DFT results

r2SCAN ΔSCF on r2SCAN+rVV10 geometries predicts that a Cl atom (bonded to Hf; one of 2 alike) of intact adsorbed HfCl4 on bare Si(100), with buckled dimers (p(2×2)) (coverage 0.85 per nm²) (remark: its lab check passed, but had no case like this; at best metastable, as a reacted form is lower; less sure, as electrons probably drifted into a level that the hole pulls down) has a Cl 2p3/2 BE (vs. E_vac of the adsorbate-free surface, one-point calibration to experiment) of 203.79 eV.
TASK on r2SCAN geometries gives Si3Ge (P-4m2) doped with gallium to 7.5×10²⁰ cm⁻³ (2.08% of the silicon sites) (ordered alloy, periodic array of neutral dopants, site beside 2 Si and 2 Ge, at the undoped r2SCAN lattice, site symmetry mm2, no spin-orbit coupling) (remark: not checked against measurements; another form is close in energy, and other methods may prefer it) an impurity scattering potential for holes (rms matrix element times cell volume) at q = 0.57 Å⁻¹ and 0.32 eV from the valence band edge of 86 eV Å³.
r2SCAN gives an O atom (bonded to 1 In, 1 Ga and 2 Zn; 3.36 Å from the defect) at interstitial H (charge +1; as a hydroxyl; nearest metals Ga at 2.3 Å, Ga at 2.3 Å, Zn at 2.4 Å, Zn at 2.5 Å and In at 2.6 Å) in amorphous In-Ga-Zn oxide (In:Ga:Zn = 2:2:1) (remark: such values missed their lab check; a learned potential made the glass; includes a lasting rearrangement of the glass) a ¹⁷O NMR quadrupolar coupling parameter C_Q of -3.56 MHz and a η_Q of 0.07.
optB88-vdW on rev-vdW-DF2 geometries gives an ordered monolayer of the alcohol C18H38O (R-OH → RO* + ½ H2, R = octadecyl) on bare Ru(0001) (4.54 molecules per nm², 2 per cell) (remark: not checked against measurements) a monolayer formation energy per molecule from the uncoated substrate and the vapor (negative values favorable) of -2.85 eV.